First-principles data

Q: What does r2SCAN+rVV10 give for a free-standing (111) slab of polar orthorhombic (Pca21) ZrO2 with 5 cation layers (polar axis c, with 2 × (O replaced by NH) on each face per 46 Å² cell) (remark: not checked against measurements)?
A: The change from the bulk in the spacing between cation layers 1 and 2 (counted from the polarization's positive face) is 0.2 %, the change from the bulk in the spacing between cation layers 2 and 3 (counted from the polarization's positive face) is 0.7 %, the change from the bulk in the spacing between cation layers 3 and 4 (counted from the polarization's positive face) is 0.7 % and the change from the bulk in the spacing between cation layers 4 and 5 (counted from the polarization's positive face) is -1.8 %.

Task: estimate the r2SCAN+rVV10 result for a slab model of the orthorhombic Pbcn HfO2 (111) surface (free-standing, 5 cation layers) (indexed on a 4.9 × 5.7 × 5.2 Å cell, at +1.5% biaxial strain, bare) (remark: this method missed its lab check).
Answer: change from the bulk in the spacing between cation layers 1 and 2 (counted from the surface, mean of both faces) -0.1 % and change from the bulk in the spacing between cation layers 2 and 3 (counted from the surface, mean of both faces) 0.2 %